First-principles data

compound & space group & case & method & remark & result \\
\hline
monoclinic H$_{6}$NC$_{2}$OCl & P2$_{1}$/m & point defect P$_{\mathrm{C}}$ (next to 3 H), 1/8 substitution & TASK & - & total magnetic moment per cell 0.996 μB; max. atomic spin moment m$_{s}$ 0.249 μB \\
orthorhombic In$_{4}$GaP$_{4}$As & Imm2 & - & MACE-MPA-0 (machine-learned potential) & - & min. optical phonon freq. at Γ (imag. as negative) 50.59 cm-1 \\
monoclinic CsAuSe$_{3}$ (001) surface & C2/c & d$_{slab}$ = 14.1 Å & r2SCAN & - & IP 5.08 eV \\
orthorhombic ordered Cs$_{0.2}$Rb$_{0.8}$I (001) surface & Immm & d$_{slab}$ = 13.0 Å & HISS+SOC & - & calculated energy band gap 4.41 eV \\
rhombohedral K$_{2}$HF & R$\bar{3}$m & - & r2SCAN+D4 & - & orientationally averaged effective hole mass (harmonic average) 4.354 mₑ \\
orthorhombic ordered BaIn$_{2.5}$Al$_{1.5}$ & C222 & point defect Ga$_{\mathrm{Al}}$ (5-fold site), 1/9 substitution & optB88-vdW & doubtful: it includes the strain energy of another functional's geometry & substitution energy -0.11 eV \\
triclinic Ba$_{2}$SnTe$_{3}$ & P$\bar{1}$ & point defect I$_{\mathrm{Te}}$ (5-fold site), 1/18 substitution & PBEsol & doubtful & substitution energy -0.04 eV \\
TaNb2Mo3 & Pmma & neutral Nb-on-Ta antisite, 24-atom cell & r2SCAN & - & average nearest-neighbor outward relaxation at the defect site -0.003 Å; displacement d$_{max}$ of the most displaced host atom 0.010 Å \\
hexagonal Ti$_{2}$TaZn$_{6}$ (10$\bar{1}$0) surface & P6/mmm & d$_{slab}$ = 18.9 Å & PBEsol & - & WF 4.76 eV \\
orthorhombic Ti$_{3}$MoIr (001) surface & Cmcm & d$_{slab}$ = 6.6 Å & r2SCAN & - & mean density of states in a window of roughly ±0.2 eV centred on E$_{F}$ 0.885 states/eV per atom \\
BaCu6As2 & P4/mmm & Ge substituting for As, 1 in 8 & r2SCAN+SOC & - & mean density of states in a window of roughly ±0.4 eV centred on E$_{F}$ 0.296 states/eV per atom \\
monoclinic SnGeBi$_{4}$Te$_{8}$ & Cm & free-standing 2D crystal, 1-layer & LDA & doubtful: it includes the strain energy of another functional's geometry & E$_{f}$ -0.12 eV per atom \\
AgCrP2S6 & P2/c & sheet, 2 layers & HSE06 & not the ground state & IP 6.65 eV \\
monoclinic SbSeCl & C2/m & free-standing 2D crystal, 4-layer & rVV10 & - & electron band mass 0.26 mₑ \\
monoclinic Hf$_{2}$SnGeO$_{8}$ & C2/m & point defect v$_{\mathrm{Hf}}^{0}$, 36-atom host supercell & BLYP & - & total magnetic moment per cell 4 μB; max. atomic spin moment m$_{s}$ 0.681 μB \\
hexagonal La$_{2}$Rh$_{3}$Ge & P6$_{3}$/mmc & - & MACE-MPA-0 (machine-learned potential) & - & min. optical phonon freq. at Γ (imag. as negative) 34.36 cm-1 \\